YRe<sub>4</sub>Si<sub>2</sub>(001) surface (space group P4<sub>2</sub>/mnm), 6.2-Å-thick slab
functional: DFT (r2SCAN)
density of states within about 0.2 eV of the Fermi energy: 0.679 states/eV per atom

Cd<sub>7</sub>Se<sub>2</sub>Te<sub>5</sub> (space group R3m)
functional: DFT (r2SCAN)
lattice parameter a: 4.553 Å
lattice constant c: 78.02 Å

InNiO<sub>3</sub> (space group R3c), Co-on-Ni substitution, 1/8 substitution
functional: DFT (PBEsol)
energy of substitution: -0.52 eV

Hf<sub>2</sub>Pt<sub>3</sub>(001) surface (space group I4/mmm), 21.8-Å-thick slab
functional: r2SCAN+D3(BJ)
E<sub>vac</sub> − E<sub>F</sub>: 5.15 eV